Crystal, Symmetry, System, Method, Energy of ordering from the cluster expansion of a machine-learned force field [meV atom⁻¹]
InSbSn3, C2/m, pair: In Sb, "PET-MAD, in a cluster expansion on structures that the potential relaxed and DFT didn't", 58